* acid dissociation [Ni(C6H4O2)(H2O)4] ⇌ [Ni(C6H4O2)(OH)(H2O)3]⁻ + H⁺ in water, ligand, in any protonation state: catecholate: r2SCAN-D4/SMD//B3LYP-D4 with 12 explicit outer waters (remark: the same calculation in ωB97M-V/SMD missed its lab check; the method's mean absolute error on like measurements is 2.6 log units) negative base-10 logarithm of the acid dissociation constant at 25 °C 9.9
* reaction [Pd(NH3)2(H2O)2]²⁺ ⇌ [Pd(NH3)2(OH)(H2O)]⁺ + H⁺ in aqueous solution: PBE0-D3(BJ)/SMD//B3LYP-D4 with 12 explicit outer waters (remark: the same calculation in ωB97M-V/SMD missed its lab check; the method's mean absolute error on like measurements is 2.2 log units) negative base-10 logarithm of the acid dissociation constant at 25 °C 2.5
* acid dissociation [In(C2H6O7P2)(OH)(H2O)3] ⇌ [In(C2H5O7P2)(OH)(H2O)3]⁻ + H⁺ in water, ligand, in any protonation state: 1-hydroxyethane-1,1-diphosphonate: r2SCAN-D4/SMD//B3LYP-D4 with no outer waters and a literature proton hydration energy (remark: the same calculation in ωB97M-V/SMD missed its lab check; the method's mean absolute error on like measurements is 4.0 log units) negative base-10 logarithm of the acid dissociation constant at 25 °C 2.0
* the aqueous equilibrium [Mn(C2H3N3)(H2O)5]²⁺ ⇌ [Mn(C2H2N3)(H2O)5]⁺ + H⁺, ligand, in any protonation state: 1,2,4-triazole: ωB97M-V/C-PCM//B3LYP-D4 with no outer waters and a literature proton hydration energy (remark: the same calculation in ωB97M-V/SMD missed its lab check) negative base-10 logarithm of the acid dissociation constant at 25 °C 4.6